First-principles data

Within HSE06, Cl$_{6}$K$_{2}$Rh in Fm$\bar{3}$m, cubic is found to have a max abs(m) in Rh atomic spheres of 0.73 μ_B.
Tl$_{2}$VCl$_{6}$ in I4/mmm was studied in HSE06, where its max abs(m) in V atomic spheres equals 0.95 μ_B.